Simulation summary

Q: What does r2SCAN+rVV10 give for the reaction SiH2* → SiH* + H* (decomposition of an adsorbed fragment; the group's H moves to a surface Si atom that is two bonds from its site) bridging the two atoms of one dimer (Si and Ge) on otherwise clean Si(001)-(2×1) surface (2.36 nm² cell) (remark: the path was followed in a higher electronic state)?
A: The zero-point correction to the reaction energy is -0.02 eV.

Q: What does r2SCAN+rVV10 give for the reaction SbH3(g) → SbH2* + H* (dissociative adsorption) at two neighbouring rebonded atoms at a step's foot (bare Si and bare Si) on otherwise H-covered Si(001)-2×1 with rebonded SB steps (4.73 nm² cell)?
A: The zero-point correction to the reaction energy (from the separated reactants to the product) is 0.08 eV.